Simulation summary

Calculations on Al₃Ti (titanium trialuminide) (space group #139) (TiAl3 prototype, Pearson symbol tI8) with r2SCAN + defect scattering theory (remark: not checked against measurements) yield a residual resistivity per at.% of excess Al (dilute limit, with Al on Ti's site as the compensating defect) of 28.5 μΩ cm and a residual resistivity per at.% of excess Ti (dilute limit, with Ti on Al's site as the compensating defect, at the 2b Al site) of 7.25 μΩ cm.